Calculated properties

RPBE gives an ordered alloy with As on 1 of 8 N sites in AlN in P63mc (wurtzite structure, neutral Al8N7As cell of symmetry P3m1, in tension along [0001], other stresses relaxed) (remark: not checked against measurements; earlier instabilities weren't tested) an ideal tensile strength (ITS, first local maximum in true stress) of 23.0 GPa, an engineering tensile strain at peak stress of 10.6 % and a change in ideal tensile strength relative to the pure host of -35.2 %. r²SCAN gives shear displacement of 1/6[11-2] across the (111) slip plane in gallium antimonide in F-43m, no. 216 (glide-set plane, p-type with a carrier density of 10×10²⁰ cm^-3) a modulus of the Burgers vector for this slip of 2.504 angstrom.